Computed values

zinc oxide (ZnO), N(O)–Ga(Zn) by HSE06 -> total magnetic moment in charge state +1 1 Bohr magnetons, total magnetic moment in charge state 0 0 Bohr magnetons
orthorhombic AgK2Sb in Cmcm, O(Sb) by r2SCAN+rVV10 with HSE06 band edges (remark: further charges may be stable) -> (1+/1−) level relative to the valence band maximum 1.08 eV, (1+/1−) level's depth below the conduction band minimum 0.62 eV
Sr2ZnBiP in P21/m, Li on Zn's site by DD-RSH-CAM -> (0/1−) level relative to the valence band maximum 0.00 eV, (0/1−) level's depth below the conduction band minimum 0.92 eV
hexagonal SnCuEr3S7(11-20) surface in P6_3, Er-terminated, with Er and 3 S beneath, from the bulk band edges by r²SCAN (remark: 4f levels left out) -> conduction band minimum below the vacuum level 2.67 eV
cubic Zn3Ni2Si in Fd-3m, silicon–zinc anti-site defect pair, charge: 0 by r²SCAN -> defect formation energy E_form of a closely spaced antisite pair 1.09 eV
YAl0.875V0.125O3 in Pnma, random solid solution by r2SCAN+U -> cell volume per atom 10.3 Å^3/atom
Nb2AlC MAX phase in P63/mmc, (10-11) surface, ending in C over Al by r²SCAN -> work function φ 4.52 eV
monoclinic Bi3PS3(001) surface in P2_1/m, Bi-terminated, with 2 S beneath by r2SCAN+rVV10 -> mean in-plane tensile surface stress -0.3 N/m
monoclinic Sc2GeO5(10-1) surface in C2/c, O-terminated, with ScO beneath by r²SCAN -> energy of occupied surface states above the valence band maximum 0.35 eV, mean in-plane tensile surface stress 1.0 N/m
monoclinic ZnCu2SiTeS3(11-1) surface in Cm, terminated by a half-occupied layer of Zn, with S beneath, from the bulk band edges by HSE06 -> conduction band minimum below the vacuum level 3.77 eV
hexagonal Ni5Sc(10-11) surface in P6/mmm, terminated by a half-occupied layer of Ni, with ScNi2 beneath by r²SCAN -> work function φ 4.23 eV
telluropalladinite (Pd9Te4), (001) surface plane, Pd-terminated, with Pd and Pd beneath by r²SCAN -> surface energy 0.76 J/m²
BaLa2ZnO5 in I4/mcm, Li on Zn's site by HSE06 -> (1+/1−) level relative to the valence band maximum 0.71 eV, (1+/1−) level's depth below the conduction band minimum 3.94 eV
tetragonal thulium oxyiodide (TmOI) in P4/nmm, Mg(Tm) by r2SCAN+rVV10 with HSE06 band edges (remark: further charges may be stable) -> number of unpaired spins in the 0 charge state (4f electrons not counted) 1, number of unpaired spins in the -1 charge state (4f electrons not counted) 0.00
orthorhombic GaNdBaO4 in P2_12_12_1, vanadium substituting for Ga, in the growth environment that most promotes this defect by r2SCAN with HSE06 band edges -> E_f(q = -4, EF = E_VBM) 20.09 eV
Lu2Ru1.75Ti0.25O7 in Fd-3m, random solid solution by r²SCAN -> cell volume per atom 11.5 Å^3/atom